Simulation summary

1. NbPtSi in Pnma, #62: optB88-vdW (remark: doubtful: it includes the strain energy of another functional's geometry) ΔHf -0.70 eV atom⁻¹
2. Mo2Co5Rh in Amm2: r²SCAN net magnetic moment μ 0.41 μB per atom
3. Fe5Ge in P-3m1, #164, neutral antisite iron on the germanium sublattice, 36-site supercell, μ_Fe at the Fe-rich limit: r²SCAN formation energy E_f -0.32 eV
4. NbMoS2Se2 in C2/m, #12, two-dimensional crystal, 1L: MS1 (remark: doubtful: it includes the strain energy of another functional's geometry) ΔHf -0.83 eV atom⁻¹
5. Sc10Ga3Bi3 in P-62m, #189: PBEsol electronic DOS in a window of about ±0.4 eV centered on the Fermi energy 0.807 states/eV per atom
6. TiSn2PtSe8 in P3m1, #156, substitutional indium impurity at the tin site (site 1 of 2), 1 out of 6: PBEsol (remark: doubtful: it includes the strain energy of another functional's geometry) energy of substitution 0.09 eV
7. YSc2Cu in Cmcm, #63: PBEsol Debye temperature (elastic) 269.8 K
8. Mo3GeSi5(110) surface in Imm2, #44, 12.2 Å thick layer: WC electronic DOS in a window of about ±0.2 eV centered on the Fermi energy 0.318 states/eV per atom